HSE06 on r2SCAN+rVV10 geometries gives Gd-doped m-Hf0.5Zr0.5O2 (P21/c), 6.25 cat% Gd, with 1.56% compensating O vacancies (clamped to the polar phase's (001) plane at -3% biaxial strain, in its own lowest orientation, one quasi-random Hf15Zr15Gd2O63 cell) (remark: not checked against measurements; 4f levels left out) a computed bandgap energy (counting any defect levels) of 5.3 eV.
HSE06//r2SCAN+rVV10 gives restructured clean m-HfO2(001) after substituting 2 Br for each of 5.7 O atoms per nm² (1.05 nm² cell) (remark: a rebuilt layer, which a real surface needn't reach) a vacuum level offset between the modified and unmodified surfaces (modified minus unmodified), referenced to the bulk-like region of the slab of 0.48 eV.
RPBE predicts that the Σ53 (720)[001] symmetric tilt grain boundary in fcc Cu (remark: the same calculation in r2SCAN missed its lab check) has a grain boundary formation energy of 0.819 J/m².
PBEsol (partly with r2SCAN force constants) + T-matrix and Boltzmann transport gives B-site Hf (Hf_B) in BN (boron nitride) [F-43m, No. 216] (charge +1, no free-carrier scattering, 1e20 defects/cm³) (remark: the same calculation in r2SCAN missed its lab check on dopants that give free carriers; from a small supercell, whose images affect the defect strongly) a phonon thermal conductivity at 300 K with the defect's mass mismatch but unchanged force constants of 324 W/m·K.